Calculated properties

Calculations on the reaction Mo(acac)3* → Mo(CH3C(O)CC(CH3)O)(acac)2* + H* on Mo(110) precovered with 4.6 CH3 per nm² (1.75 nm² cell, acac: acetylacetonate) with harmonic transition-state theory on optB88-vdW//rev-vdW-DF2 (remark: the same calculation in rev-vdW-DF2 missed its lab check on clean surfaces' barriers; any barrier to entering the layer is left out; may be too fast, as any rise to the separated fragments isn't counted) yield a log10 of the reaction probability per collision from the gas (300 °C, if the layer doesn't block it) of 0.0.
With harmonic transition-state theory on optB88-vdW//rev-vdW-DF2, we obtain for the loss of one H atom from adsorbed N2H4 to the Ru(0001) surface, leaving NH2NH* and H*, at a CH3 precoverage of 5.9 per nm² (1.02 nm² of surface per periodic cell) (remark: the same calculation in rev-vdW-DF2 missed its lab check on clean surfaces' barriers; any barrier to entering the layer is left out) a log10 of the reaction probability per collision from the gas (300 °C, if the layer doesn't block it) of 0.0.